Computed values

BaLi2CsBr5 (P4/mmm), substitutional lanthanum on the barium site (LaBa), substituted fraction x = 1/4
functional: PBEsol
substitution energy: 2.0 eV

Pt3Al (I4/mcm), Cu substituting for Al, 1 in 8
functional: r2SCAN+rVV10
substitution energy: 2.8 eV

SnTeS4 (Pmn21), 2D sheet, 4 ML
functional: TASK
hole mass (harmonic mean over directions): 0.608 m_e

GaZnBa (P63/mmc)
functional: PET-OMat-S (machine-learned potential)
bulk modulus: 32 GPa

Bi2Sb4SeTe8 (Cm)
functional: HSE06+D3
volume: 33 Å³ per atom

Ni4Co3V (I4/mmm), (100)-oriented surface, 8.6 Å thin film
functional: PBEsol
remark: doubtful
computed band gap: 0.0 eV

Pd15AuIn4 (P4/mmm), neutral Pd vacancy (site 1 of 6), 40-atom cell
functional: r2SCAN+rVV10
density of states within about 0.4 eV of the Fermi level: 0.723 states/eV per atom

Hf2Sc3N4 (C2/m), (001)-oriented surface, 6.7 Å thin film
functional: HISS
computed band gap: 0.0 eV

Cu2MoTi3 (P4/mmm)
functional: r2SCAN
elastic constant C33: 169.0 GPa
elastic constant C44: 42.98 GPa
Poisson's ratio (Hill average): 0.371
longitudinal speed of sound in a polycrystal: 5.448 km/s
transverse speed of sound in a polycrystal: 2.464 km/s
elastic Debye temperature: 336.9 K

TeAsCl (P3m1), sheet, 2 layers
functional: HISS
remark: doubtful
electron affinity: 3.3 eV

ordered In0.25Ga0.75P0.5Sb0.5 (C2)
functional: PBEsol+D3(BJ)
hole mass (harmonic mean over directions): 0.082 m_e

Bi5Se8 (F-43m), (001)-oriented surface, 11.9 Å thin film
functional: r2SCAN+D4+SOC
remark: doubtful: it includes the strain energy of another functional's geometry
surface energy: 0.2 J/m²

MgSr2S3 (P-3m1)
functional: PBEsol
mean electron mass: 0.42 electron masses

Y4AuAl3 (P4/mmm), (110) surface, 10.1 Å film
functional: r2SCAN
density of states within about 0.2 eV of the Fermi level: 0.615 states/eV per atom

SnCuAg2 (P4/mmm), neutral vacant copper site (VCu), supercell size: 32 atoms
functional: HSE06
density of states within about 0.4 eV of the Fermi level: 0.260 states/eV per atom

Co3Ru (P-6m2), (11-20)-oriented surface, 6.4 Å thin film
functional: HSE06
density of states within about 0.2 eV of the Fermi level: 0.338 states/eV per atom
spin polarisation near the Fermi level: -37.19 %
largest spin moment on one atom: 2.155 μB

AlSc4As3Se3 (Pmm2)
functional: PET-OMat-S (machine-learned potential)
shear modulus (Hill average): 7.72 GPa
Young's modulus (Hill average): 21.32 GPa
highest zone-centre vibration of the computed cell: 320.1 cm⁻¹
energy of mixing from Al5As3Se3 and Sc5As3Se3 in the Pmm2 structure: 1.496 meV/atom
Poisson's ratio (Hill average): 0.381
longitudinal speed of sound in a polycrystal: 3.398 km/s

Ga3In2P3S3 (Pmm2)
functional: r2SCAN
bulk modulus: 52 GPa

HfTi5N4O6 (Cm)
functional: DD-RSH-CAM
computed widest gap near the Fermi level: 3.547 eV
computed gap between filled and empty levels: 3.547 eV

WNb3 (R-3m)
functional: r2SCAN
density of states within about 0.2 eV of the Fermi level: 1.108 states/eV per atom
mean Fermi velocity: 5.711 10⁵ m/s

CoAc4Cl5 (Immm)
functional: vdW-DF2
computed band gap: 0.0 eV

Zn4Au3Ba2Ge (P-4m2), neutral gold interstitial (Au_i), relative to the pure elements, supercell of 30 atoms
functional: r2SCAN+SOC
remark: doubtful: it includes the strain energy of another functional's geometry
defect formation energy: 1.0 eV

Hf4PtS10 (C2/m), sheet, 2 layers
functional: r2SCAN+D3(BJ)
mean electron mass: 0.71 electron masses

SrTiSb2 (R-3m), (11-20) surface, 4.1 Å film
functional: r2SCAN
mean distance to the nearest neighbour: 2.843 Å
distance between the film's outermost nuclei: 2.462 Å
shortest distance between two atoms: 2.688 Å

Ta4MoC4 (I4/m)
functional: PET-OMAD-S (machine-learned potential)
volume: 12 Å³ per atom

chalcopyrite SnZnAs2
functional: HSE06
computed widest gap near the Fermi level: 0.709 eV
computed gap between filled and empty levels: 0.709 eV
measured: band gap 0.7 eV

SnSi8C (Cm), (010)-oriented surface, 5.6 Å thin film
functional: HISS
remark: doubtful: the run may have ended in a false, metastable or unconverged electronic or spin state
computed band gap: 0.0 eV

CuBeS2 (P-4m2)
functional: HISS
computed band gap: 0.0 eV

InRh2Ba (P63/mmc), (10-10)-oriented surface, 12.0 Å thin film
functional: r2SCAN
surface energy: 1.2 J/m²

PtSn2Se6 (P-31m), neutral selenium on the tin site (SeSn), relative to the pure elements, supercell of 27 atoms
functional: r2SCAN+SOC
remark: doubtful: it includes the strain energy of another functional's geometry
defect formation energy: 2.0 eV

Mo2WGe6 (Fmmm), (100)-oriented surface, 9.3 Å thin film
functional: r2SCAN
work function: 4.3 eV

Ir3ZrB4 (P63/m), substitutional hafnium on the zirconium site (HfZr), with 25% hafnium
functional: HSE06
density of states within about 0.4 eV of the Fermi level: 0.205 states/eV per atom